First-principles data

According to r2SCAN+rVV10, monoclinic HfO₂(1̄11) bearing 2.3 terminal and 2.3 bridging OH groups per nm², after uptake of 1.5 HF per nm² (1.31 nm^2 surface supercell) has a mean Bader charge (added F bonded to 1 Hf) of -0.76 e and a mean F-Hf bond length (added F bonded to 1 Hf) of 2.007 Å.

At the RPBE ΔSCF on r2SCAN+rVV10 geometries level, a C atom (in CH3; bonded to 3 H, and to 3 Ru of the surface) of reacted ZnMe2 (split into CH3Zn (on Ru) and CH3 (on Ru)) on clean Ru(0001) (surface coverage 0.99 nm⁻²) (remark: not checked against measurements; other products may be lower) shows a core-level C 1s binding-energy shift (relative to C bonded to 3 H and Zn in gaseous ZnMe2, after adding the adsorbate-free surface's work function) of -0.52 eV.

According to LC-ωPBE, a threefold-coordinated Si atom (O_3≡Si•) near the interface of SiO₂ on Si(001) (model 3) (3.6 Å into the amorphous SiO2 from interface 2, total charge 0, reaction: Si• + HF → Si-F + H) (remark: one path at one site in one model; the released atom ends up bonded, not free; not checked against measurements) has an energy of the initial state relative to the neutral dangling bond alone and HF in the gas of -0.29 eV and a reaction energy from separated reactants to separated products of -1.07 eV.

At the detailed balance with unit sticking on optB88-vdW//rev-vdW-DF2 level, RuO₄ adsorbed on the Al-terminated RuAl(100) surface (remark: the same calculation in rev-vdW-DF2 missed its lab check on binding energies; the surface itself rearranges) shows a log10 of the desorption rate constant in s⁻¹ (200 °C) of -70.1, a log10 of the desorption rate constant in s⁻¹ (300 °C) of -54.7 and a log10 of the desorption rate constant in s⁻¹ (400 °C) of -43.9.